DFT results

tetragonal ordered TiPtNiIn0.5Al0.5 (P-4m2, tetragonal) (under 9 GPa) was studied in HSE, where its calculated band-gap energy equals 0.00 eV.

Within DFT-LDA, Cd3ZnSe4 (P3m1) (on the lattice of Cd3ZnS4) is found to have a calculated band-gap energy of 0.76 eV.

Within HSE12, tetragonal V4RhAu3 (I4/mmm, tetragonal) (lattice fixed to that of Ta4RhAu3) is found to have a calculated band-gap energy of 0.00 eV.

monoclinic V2Fe (C2/c, monoclinic) (lattice fixed to that of Mn2Fe) was studied in HSE, where its calculated band-gap energy equals 0.00 eV.

Within GGA-PBEsol, monoclinic BaGeAs2O8 (C2/m, monoclinic) ((001) biaxial strain, ε = -2%) is found to have a calculated band-gap energy of 3.13 eV.

trigonal BeCd2Te3 (P3m1, trigonal) (lattice fixed to that of BeZn2Te3) was studied in r²SCAN, where its calculated band-gap energy equals 1.89 eV.

trigonal MnPt2Ni9 (P-3m1, trigonal) was studied in PBEsol+SOC, where its calculated band-gap energy equals 0.00 eV.

3R-NbS2 (applied [11-20]–[1-100] shear of +1.5%) was studied in GFN1-xTB (tight binding), where its calculated band-gap energy equals 0.00 eV. Measurements on unstrained NbS2 (phase not stated) find a band gap of 0 eV (a metal, no gap).

Within HSE, zinc-blende BeS (F-43m) (-2% biaxial strain in the (111) plane) is found to have a calculated band-gap energy of 4.00 eV. Experimentally, unstrained BeS (F-43m) has a band gap of 5.5 eV.

monoclinic Li2CdSnTeSe3 (Cm, monoclinic) was studied in r²SCAN, where its calculated band-gap energy equals 1.37 eV.

tetragonal Ta4Rh4Ga2BiSb (I-4, tetragonal) was studied in HSE, where its calculated band-gap energy equals 1.41 eV.

orthorhombic LuTiNO2 (I212121, orthorhombic) was studied in HSE, where its calculated band-gap energy equals 2.49 eV.

Within DFT-LDA, stannite Cu2ZnGeSe4 (applied [001]–[100] shear of +1.8%) is found to have a calculated band-gap energy of 0.00 eV. In experiments on unstrained Cu2ZnGeSe4 (phase not stated), the band gap is 1.63 eV (direct).

rutile SnO2 (P42/mnm) (-3% biaxial strain in the (110) plane) was studied in PBEsol+D3, where its calculated band-gap energy equals 1.56 eV. As measured, unstrained SnO2 (rutile, P42/mnm) has a band gap of 3.5 eV.

Within r2SCAN-L, WNi2Au (P4/mmm) is found to have a calculated band-gap energy of 0.00 eV.

trigonal ordered Ba0.5Sr0.5CaOTe (P3m1, trigonal) ((0001) biaxial strain, ε = +2.4%) was studied in B3PW91, where its calculated band-gap energy equals 3.45 eV.